{"formula": "Ag/Pt(111) (single adatom, 1.5% biaxial compression)", "xc": "r2SCAN+rVV10", "remark": "the program warned about an electronic state", "adatom–Pt bond length (shortest) at the lowest-barrier diffusion transition state [Å]": 2.64, "saddle-point height over the outermost atom of the clean surface, lowest-energy hopping path [Å]": 2.19, "QTAIM (Bader) charge at the saddle point of the lowest-barrier hop [e]": 0.36, "magnitude of the Hirshfeld atomic spin population N↑ − N↓ of the adatom at the easiest hop's saddle point [Bohr magnetons]": 0.00}